DFT results

formula	case	method	remark	lg(k/s⁻¹) for the reaction starting from the adsorbed state, 250 °C
amorphous SiO2 dried to 1.4 free OH per nm², with strained Si atoms exposed	reaction O-H* + SnCl4 → O-SnCl3* + HCl, 1.45 nm² cell, gas at 10 Pa	transition-state theory on optB88-vdW//r²SCAN+rVV10	r2SCAN+rVV10 missed its lab check on sticking probabilities; one patch of a glass that a learned potential made; the slab has a lower form; with estimated vibrations	3.7